Computed values

- quartz (SiO$_{2}$) [P3$_{2}$21, no. 154], N-N pair (NO–NO), charge -1, spin 1/2, about C1 symmetry, nucleus: Si with 2 N at 1.64 to 1.67 Å and 2 O at 1.65 Å, 1.67 Å from the atom with the most spin: r²SCAN on HSE06 geometries (remark: HSE06, which gave the structure, may spread the hole too far) ∫(ρ↑ − ρ↓) dV over the atom's Voronoi cell -0.018 electrons
- reaction Ru(acac)2(CO)2* → Ru(acac)2(CO)* + CO* on Ru(0001) precovered with 1.3 acac per nm², 1.59 nm² cell, acac: acetylacetonate: RPBE//rev-vdW-DF2 change in apparent activation energy relative to the clean surface, both measured from the gas phase 0.70 eV
- δ-Ga, r2SCAN structure: LAK + Boltzmann transport with a constant mean free path (remark: the same calculation in r2SCAN missed its lab check; the mean Hall coefficient's sign depends on the scattering that is assumed) low-field Hall coefficient R$_{0}$ for H ∥ a at T = 295 K -0.257 ×10⁻¹⁰ m³/C, R$_{H}$ (ordinary, B → 0, B ∥ c, T = 295 K, negative if electron-like) -0.675 ×10⁻¹⁰ m³/C, ordinary R$_{H}$ at 295 K (low-field limit, directional average, negative if electron-like) -0.397 ×10⁻¹⁰ m³/C
- gas-phase reaction Ga(hfac) → Ga + hfac, hfac: hexafluoroacetylacetonato: ωB97M(2)//PBE0-D3(BJ) (remark: not checked against measurements) bond dissociation enthalpy (BDE) at 298 K 448.9 kJ mol⁻¹
- gaseous AsHMe2, name: dimethylarsine: PBE0-D3(BJ)//ωB97X-D3(BJ) first vertical ionization energy 8.98 eV, adiabatic ionisation energy 8.31 eV
- aqueous cleavage of the Ge-Ge bond of Ge(OGeH3)3-GeH3 (a cluster model of germanium under its native oxide) by OH⁻, 3 further explicit waters, etchant at 1 mol/L, associative path: ωB97M-V/C-PCM//B3LYP-D4 (remark: this method missed its lab check; ωB97M-V's barriers for Ge and SiGe are far above those from measured etch rates) Gibbs energy of activation at 25 °C taken as the largest increase from the reactants or any preceding minimum 68.3 kJ mol⁻¹, decadic logarithm of the Eyring–Polanyi rate per bond in s⁻¹ at 25 °C with etchant at 1 mol dm⁻³ 0.8
- molecule of O$_{2}$ occupying an interstice of the amorphous In$_{2}$O$_{3}$ network, at a site beside a void where it rests at charge 0 as a triplet O2 molecule, with O bonded to no metal, and O bonded to no metal, Fermi level at the conduction band minimum, against O2 gas: HISS (remark: a learned potential made the glass; not checked against measurements, and a related check on crystals missed; without dispersion; one site in one model) formation energy of the defect in the 0 charge state 1.25 eV, formation energy of the defect in the -1 charge state -0.09 eV, formation energy of the defect in the -2 charge state -0.84 eV
- amorphous Al$_{2}$O$_{3}$ surface bearing 7.2 OH groups per nm², reaction [C2H5O]* + MoOCl4 → Cl* + [C2H5O]MoOCl3 at a full inhibitor layer of ethanol (bound by EtOH + OH* → C2H5O* + H2O; 5.4 per nm²), less one molecule per cell,, 1.11 nm² cell: rev-vdW-DF2//r²SCAN+rVV10 (remark: not checked against measurements; an unconfirmed saddle; one patch of a glass that a learned potential made; the slab has a lower form) transition-state energy relative to the separated reactants -0.20 eV, transition-state energy relative to the adsorbed state 0.58 eV
- a-In–Ga–Zn–O with cation ratio In:Ga:Zn = 1:3:6, In atom (bonded to 6 O; 3.80 Å from the defect) at an O vacancy (charge 0; the missing O was bonded to 2 Ga and 1 Zn; nearest metals Ga at 1.3 Å, Ga at 1.3 Å, Zn at 3.0 Å, Zn at 3.0 Å and Zn at 3.5 Å): DFT (r2SCAN) (remark: not checked against measurements; a learned potential made the glass; includes a lasting rearrangement of the glass; with the core hole its sign may differ) In 1s BE shift (initial state only) vs. mean In BE of the defect-free film -0.12 eV, In 1s BE shift (initial state only, same atom, defective minus pristine) -0.07 eV
- gas-phase reaction of MoCl4 with (CH3)2NNH2 to form Mo(CH3N(CH3)NH)Cl3 by proton transfer and HCl elimination: transition-state theory with Eckart tunneling on r²SCAN-D4//ωB97X-D3(BJ) (remark: the same calculation in ωB97M-V missed its lab check on rates; overstated, as the saddle lies below the reactants) log10 of the bimolecular rate constant in cm³/(molecule·s) at 100 °C (high-pressure limit) -11.8, log10 of the bimolecular rate constant in cm³/(molecule·s) at 200 °C (high-pressure limit) -12.5, log10 of the bimolecular rate constant in cm³/(molecule·s) at 300 °C (high-pressure limit) -12.9, log10 of the bimolecular rate constant in cm³/(molecule·s) at 400 °C (high-pressure limit) -13.1
- aqueous cleavage of the Si-O bond of Si(OH)2(O⁻)-OSiH3 (a cluster model of SiO2 in an alkali) by HF2⁻, 3 further explicit waters, etchant at 1 mol/L, associative path: r²SCAN-D4/SMD//B3LYP-D4 (remark: this method missed its lab check; the change with temperature is unreliable; continuum solvation is poor at so high a charge) decadic logarithm of the Eyring–Polanyi rate per bond in s⁻¹ at 80 °C with etchant at 1 mol dm⁻³ 4.2
- N on O's site near the interface of amorphous HfO2 on amorphous InGaZn4O7, 0.5 Å into the amorphous InGaZn4O7 from interface 1: HISS (remark: one site in one model; a metastable level in HSE06; the same calculation in HSE06 missed its lab check) thermodynamic transition level ε(+1/0) relative to the valence band maximum of amorphous InGaZn$_{4}$O$_{7}$ 2.15 eV, thermodynamic transition level ε(0/-1) relative to the valence band maximum of amorphous InGaZn$_{4}$O$_{7}$ 2.26 eV
- CF$_{2}$O on Cu(111): detailed balance with unit sticking on optB88-vdW//rev-vdW-DF2 (remark: the same calculation in rev-vdW-DF2 missed its lab check on binding energies) log10 of the thermal desorption rate constant k$_{des}$ in s⁻¹ at 200 °C 12.9, log10 of the thermal desorption rate constant k$_{des}$ in s⁻¹ at 300 °C 13.1, log10 of the thermal desorption rate constant k$_{des}$ in s⁻¹ at 400 °C 13.3
- hydroxylated monoclinic HfO$_{2}$(001) surface with a bridging OH density of 7.6 nm⁻², reaction O-H* + Ti(OiPr)4 → O-Ti(OiPr)3* + iPrOH (first ligand exchange), 1.06 nm² cell: r²SCAN+rVV10 (remark: crowded by its periodic images) Bader charge of the reacting H atom at the transition state 0.62 e, Bader charge of the reacting Ti atom at the transition state 2.31 e
- Si [Fd$\bar{3}$m, no. 227], ordered substitutional alloy with Al occupying 1/16 of the Si sites, neutral Si15Al cell of symmetry F-43m, in tension along [111], other stresses relaxed: DFT (r2SCAN) transverse strain perpendicular to the loading direction and to [1$\bar{1}$0] at 1% tensile strain -0.3 %, transverse strain perpendicular to the loading direction and to [1$\bar{1}$0] at 2.5% tensile strain -0.6 %, transverse strain perpendicular to the loading direction and to [1$\bar{1}$0] at 5% tensile strain -1.2 %, transverse strain perpendicular to the loading direction and to [1$\bar{1}$0] at 7.5% tensile strain -1.5 %, transverse strain perpendicular to the loading direction and to [1$\bar{1}$0] at 10% tensile strain -1.8 %, transverse strain perpendicular to the loading direction and to [1$\bar{1}$0] at 12.5% tensile strain -2.0 %
- L12 Cu$_{3}$Au [Pm$\bar{3}$m, no. 221]: LAK (remark: not checked against measurements) ρλ at constant λ 8.94 ×10⁻¹⁶ Ω m²
- low-density non-crystalline InGaZnO$_{4}$ (mass density 5.24 g/cm³), 24 In atoms, defect-free, quenched sample 3: DFT (r2SCAN) (remark: not checked against measurements; a learned potential made the glass) standard deviation of the initial-state In 1s core-level shift across atoms 0.42 eV, min. In 1s ΔE$_{B}$ (initial state, vs. mean) -0.58 eV, highest In 1s binding energy shift from the atoms' average in the initial-state approximation 1.12 eV
- free pair of neutral cadmium and bismuth atoms, lowest electronic state found, head-on collision, by centre-of-mass energy: scalar-relativistic PBE0 (remark: not checked against measurements) r$_{min}$(E = 300 eV) 1.034 Å, r$_{min}$(E = 1000 eV) 0.773 Å, r$_{min}$(E = 3000 eV) 0.568 Å
- a-AlF$_{3}$, ligand transfer F* + Hhfac → hfac* + HF, which hands hfac to a top Al atom (originally bonded to 5 F), 1.39 nm² cell: HSE06-D3(BJ)//r²SCAN+rVV10 (remark: r2SCAN+rVV10 missed its lab check on barriers; a higher saddle may lie on the way; a lower path may exist; one site of one small amorphous model; the barrier may be largely the molecule's release from another site) intrinsic barrier from the adsorbed state 1.70 eV, transition-state energy relative to the separated reactants 0.16 eV, E$_{a}$,rev (from the adsorbed products) 0.11 eV
- amorphous InGaO_x (In/Ga = 1/2), 11 non-hydroxyl O atoms (those within 4 Å of the defect) at interstitial H (charge +1; as a hydroxyl; nearest metals Ga at 2.3 Å, In at 2.5 Å, Ga at 2.7 Å, Ga at 2.8 Å and In at 3.1 Å): DFT (r2SCAN) (remark: not checked against measurements; a learned potential made the glass; without the cell's charged background, about 0.2 eV higher per unit of positive charge) initial-state ⟨E$_{B}$(defect) − E$_{B}$(no defect)⟩ for the O 1s level of the same atoms 0.04 eV
- m-phase HfO$_{2}$ (P21/c) containing aluminum at 6.25% and tantalum at 6.25% of all cations, clamped to the polar phase's (001) plane at 0% biaxial strain, in its own lowest orientation, one quasi-random Hf28Al2Ta2O64 cell: r²SCAN+rVV10 mean BEC of Al 3.49 e, mean BEC of Hf 5.12 e, mean BEC of Ta 6.19 e, mean BEC of O -2.54 e
- As in place of one Rh atom 3.7 Å below the Rh(100) surface: rev-vdW-DF2 signed vertical distance of As above the clean slab's top atoms -3.73 Å, distance of As from the ideal lattice position 0.00 Å, As–Rh nearest-neighbour distance 2.70 Å, net charge on arsenic (Bader partitioning) 0.17 e, maximum displacement of the host atoms 0.03 Å
- β-Si3N4 [P63/m], In on Si's site, in the growth that favours it most, with chemical potentials relative to the elements of 0 eV for In and -1.6 eV for Si: r²SCAN with HSE06 band edges (remark: not converged with the cell's size; an unsure finite-size correction; not checked against measurements) defect formation energy ΔH$_{D}$,q (q = -3, E$_{F}$ = E$_{V}$) 16.17 eV
- Si-for-W substitution at the (114)[1$\bar{1}$0] symmetric tilt grain boundary in WSi$_{2}$ with the C11b structure, one antisite atom per 0.82 nm²: DFT (PBEsol) (remark: not checked against measurements; the antisite atom relaxes over 1 Å off that site) segregation energy at the most stable site, relative to a substitutional site in bulk WSi$_{2}$ (negative = favorable segregation) -2.66 eV